Computed values

Sr2Cu4GeP3 in P-4m2 by DFT-PBEsol => N(E) within ~0.4 eV of E<sub>F</sub> 0.294 states/eV per atom
Co<sub>4</sub>ZrHf<sub>3</sub> in R-3m, neutral vacant Hf site (site 2 of 2), 32 atoms/cell by DFT (r2SCAN) => N(E) within ~0.4 eV of E<sub>F</sub> 0.423 states/eV per atom, spin polarization near E<sub>F</sub> 58.37 %, net spin magnetization integrated over the cell 13 μ_B, maximum atom-resolved spin moment 1.419 μ_B
TaTi<sub>2</sub>B<sub>6</sub> in P6/mmm, Ga substituting for B, 1/18 substitution by DFT-PBEsol => N(E) within ~0.4 eV of E<sub>F</sub> 0.231 states/eV per atom
HgSn<sub>4</sub>Cd<sub>3</sub>Te<sub>8</sub> in C2/m by TM => N(E) within ~0.4 eV of E<sub>F</sub> 0.315 states/eV per atom
Ti<sub>4</sub>Zr<sub>3</sub>N<sub>7</sub> in R-3m by SCAN+rVV10 => N(E) within ~0.4 eV of E<sub>F</sub> 0.371 states/eV per atom
Ga<sub>5</sub>IrZr in P4/mmm by DFT-PBEsol => N(E) within ~0.4 eV of E<sub>F</sub> 0.376 states/eV per atom
NbTaLa<sub>5</sub>O<sub>12</sub> in C2 by DFT (r2SCAN) => N(E) within ~0.4 eV of E<sub>F</sub> 0.105 states/eV per atom, La<sub>5</sub>Nb<sub>2</sub>O<sub>12</sub>–La<sub>5</sub>Ta<sub>2</sub>O<sub>12</sub> mixing energy (C2/m endmembers as reference) -3.076 meV atom⁻¹
Hf2CSe in P63/mmc, neutral Hf vacancy, 32-atom cell by DFT (r2SCAN) => N(E) within ~0.4 eV of E<sub>F</sub> 0.212 states/eV per atom
In<sub>6</sub>Au<sub>5</sub>CuCo<sub>3</sub> in P31m, middle dopant–dopant configuration by hybrid DFT (HSE06) => N(E) within ~0.4 eV of E<sub>F</sub> 0.237 states/eV per atom, spin polarization near E<sub>F</sub> -20.24 %, maximum atom-resolved spin moment 2.021 μ_B
MoWZr<sub>2</sub>C<sub>4</sub> in P2/m, neutral vacant Mo site, 32 atoms/cell by rev-vdW-DF2 => N(E) within ~0.4 eV of E<sub>F</sub> 0.325 states/eV per atom
Ag<sub>3</sub>Ti<sub>2</sub> in I4/mmm by DFT-PBEsol => N(E) within ~0.4 eV of E<sub>F</sub> 0.987 states/eV per atom, spin polarization near E<sub>F</sub> 6.30 %, maximum atom-resolved spin moment 0.520 μ_B
RhPdSrGe<sub>2</sub> in P4/nmm by rev-vdW-DF2 => N(E) within ~0.4 eV of E<sub>F</sub> 0.449 states/eV per atom
Ca2CuN2 in I4/mmm by r2SCAN-L => N(E) within ~0.4 eV of E<sub>F</sub> 0.618 states/eV per atom
PtIn2 in Fm-3m by vdW-DF3-opt1 => N(E) within ~0.4 eV of E<sub>F</sub> 0.390 states/eV per atom
NbTiN<sub>2</sub> in P2/m, neutral vacant Ti site (site 1 of 2), 24 atoms/cell by DFT-PBEsol => N(E) within ~0.4 eV of E<sub>F</sub> 0.404 states/eV per atom
Ti5RhSb2 in I4/mcm by hybrid DFT (HSE06) => N(E) within ~0.4 eV of E<sub>F</sub> 0.823 states/eV per atom
MoWNb<sub>2</sub>Se<sub>8</sub> in P3m1, neutral vacant Se site (site 7 of 8), 36 atoms/cell by GFN1-xTB (tight binding) (remark: doubtful: it relaxed to a cell whose proportions differ from the given one's by over 8%) => N(E) within ~0.4 eV of E<sub>F</sub> 0.608 states/eV per atom
Ag<sub>2</sub>Pd in Pnma, neutral vacant Ag site (site 2 of 2), 36 atoms/cell by SOGGA => N(E) within ~0.4 eV of E<sub>F</sub> 0.402 states/eV per atom
SnGe<sub>4</sub>C in Cm by hybrid DFT (HSE06) => N(E) within ~0.4 eV of E<sub>F</sub> 0.082 states/eV per atom
AlLa<sub>2</sub>Si in Pmc2<sub>1</sub> by hybrid DFT (HSE06) => N(E) within ~0.4 eV of E<sub>F</sub> 0.712 states/eV per atom
ZrTi2VSi8 in Amm2, neutral Si vacancy (next to 8 Si, 2 Ti, 1 V and 1 Zr), 36-atom cell by r2SCAN+rVV10+SOC => N(E) within ~0.4 eV of E<sub>F</sub> 0.311 states/eV per atom
InHf<sub>2</sub>N in R3m, neutral vacant Hf site (site 2 of 2), 28 atoms/cell by hybrid DFT (HSE06) => N(E) within ~0.4 eV of E<sub>F</sub> 0.291 states/eV per atom
Mn4FeRh7Si4 in P-43m by DFT (r2SCAN) => N(E) within ~0.4 eV of E<sub>F</sub> 0.269 states/eV per atom, spin polarization near E<sub>F</sub> 62.50 %, maximum atom-resolved spin moment 3.720 μ_B
MoV<sub>2</sub>Si in P4<sub>2</sub>/mmc, Cr substituting for vanadium, 1/16 substitution by r2SCAN+rVV10 (remark: doubtful: the average over energy may be far from the value at the Fermi level itself, and can even change the other way) => N(E) within ~0.4 eV of E<sub>F</sub> 0.638 states/eV per atom
Rh<sub>4</sub>LaSr<sub>2</sub>Sb<sub>3</sub> in C222, Co substituting for Rh (site 1 of 3), 1/12 substitution by DFT-PBEsol => N(E) within ~0.4 eV of E<sub>F</sub> 0.646 states/eV per atom, spin polarization near E<sub>F</sub> -2.89 %, net spin magnetization integrated over the cell 1.476 μ_B, maximum atom-resolved spin moment 1.058 μ_B
4Hb-tantalum disulfide by DFT (LDA) => N(E) within ~0.4 eV of E<sub>F</sub> 0.529 states/eV per atom
NbV2Ru6Zn3 in Immm by DFT (r2SCAN) => N(E) within ~0.4 eV of E<sub>F</sub> 0.787 states/eV per atom, G<sub>VRH</sub> 90.87 GPa, Young's modulus E in the Hill approximation 242.5 GPa, NbRu<sub>2</sub>Zn–VRu<sub>2</sub>Zn mixing energy (Fm-3m endmembers as reference) 5.215 meV atom⁻¹, Voigt-Reuss-Hill Poisson ratio ν<sub>VRH</sub> 0.335, polycrystalline longitudinal sound velocity 6.016 km s⁻¹
Ca<sub>4</sub>Sr<sub>4</sub>Ba<sub>5</sub> in P-1 by DFT (r2SCAN) => N(E) within ~0.4 eV of E<sub>F</sub> 1.337 states/eV per atom
Ag<sub>2</sub>PdSc<sub>3</sub> in P4/mmm by optB88-vdW => N(E) within ~0.4 eV of E<sub>F</sub> 0.936 states/eV per atom
AuAg<sub>3</sub>Ti<sub>3</sub> in Cmcm by DFT-PBEsol => N(E) within ~0.4 eV of E<sub>F</sub> 0.667 states/eV per atom, spin polarization near E<sub>F</sub> 8.03 %, maximum atom-resolved spin moment 0.310 μ_B, Ti<sub>3</sub>Au<sub>4</sub>–Ti<sub>3</sub>Ag<sub>4</sub> mixing energy (I4/mmm endmembers as reference) -9.204 meV atom⁻¹
InCu<sub>2</sub>Ca in Pmma, neutral vacant In site, 32 atoms/cell by r2SCAN+D4 => N(E) within ~0.4 eV of E<sub>F</sub> 0.412 states/eV per atom
MgScNi4 in F-43m, Co substituting for Ni, 1 in 16 by hybrid DFT (HSE06) => N(E) within ~0.4 eV of E<sub>F</sub> 0.364 states/eV per atom, spin polarization near E<sub>F</sub> -16.39 %, net spin magnetization integrated over the cell 5.243 μ_B, maximum atom-resolved spin moment 1.877 μ_B